Computed values

Q: What does r2SCAN+rVV10 shifted to the HSE06 gap give for Cs5Ga3Se7 [C2/m, no. 12]?
A: The zero-frequency electronic refractive index is 2.07, the high-frequency dielectric constant ε_∞ is 4.30, the index of refraction n for 589 nm light is 2.16, the long-wavelength refractive-index anisotropy is 0.103, the birefringence at a wavelength of 589 nm is 0.116 and the V-number is 16.

Q: What does r2SCAN shifted to the HSE06 gap give for Ba3CuSb2O9 [Cmc2_1, no. 36]?
A: The zero-frequency electronic refractive index is 2.04, the high-frequency dielectric constant ε_∞ is 4.17, the index of refraction n for 589 nm light is 2.15, the long-wavelength refractive-index anisotropy is 0.022, the birefringence at a wavelength of 589 nm is 0.050 and the direct absorption onset at α = 1 μm⁻¹ is 2.45 eV.

Q: What does r2SCAN+rVV10 shifted to the HSE06 gap give for Bi3TeBr7 [P3m1]?
A: The zero-frequency electronic refractive index is 2.49, the high-frequency dielectric constant ε_∞ is 6.19, the index of refraction n for 589 nm light is 2.71, the long-wavelength refractive-index anisotropy is 0.076, the birefringence at a wavelength of 589 nm is 0.117 and the V-number is 8.1.

Q: What does r2SCAN+U+rVV10 shifted to the HSE06 gap give for Cs2SnVBr6 [Fm-3m, no. 225]?
A: The zero-frequency electronic refractive index is 1.99, the high-frequency dielectric constant ε_∞ is 3.96, the index of refraction n for 589 nm light is 2.08, the V-number is 15, the direct absorption onset at α = 1 μm⁻¹ is 3.38 eV and the calculated blueshift of the absorption onset from the bandgap is 0.10 eV.

Q: What does r2SCAN shifted to the HSE06 gap give for PuBrF2 [Cmcm]?
A: The zero-frequency electronic refractive index is 1.81, the high-frequency dielectric constant ε_∞ is 3.28, the index of refraction n for 589 nm light is 1.85, the long-wavelength refractive-index anisotropy is 0.195, the birefringence at a wavelength of 589 nm is 0.229 and the V-number is 26.

Task: estimate the r2SCAN shifted to the HSE06 gap result for Y2Ti3O9 [Pnma, no. 62].
Answer: zero-frequency electronic refractive index 2.24, high-frequency dielectric constant ε_∞ 5.03, index of refraction n for 589 nm light 2.33, long-wavelength refractive-index anisotropy 0.017, birefringence at a wavelength of 589 nm 0.020 and V-number 20

Task: estimate the r2SCAN+rVV10 shifted to the HSE06 gap result for FrYS4 [P4/nbm, no. 125].
Answer: zero-frequency electronic refractive index 2.33, high-frequency dielectric constant ε_∞ 5.41, index of refraction n for 589 nm light 2.45, long-wavelength refractive-index anisotropy 0.263, birefringence at a wavelength of 589 nm 0.308 and direct absorption onset at α = 1 μm⁻¹ 3.18 eV

Task: estimate the r2SCAN+rVV10 shifted to the HSE06 gap result for NbSBr3 [C2/c, no. 15].
Answer: zero-frequency electronic refractive index 2.39, high-frequency dielectric constant ε_∞ 5.72, index of refraction n for 589 nm light 2.68, long-wavelength refractive-index anisotropy 0.372, birefringence at a wavelength of 589 nm 0.604 and direct absorption onset at α = 1 μm⁻¹ 2.04 eV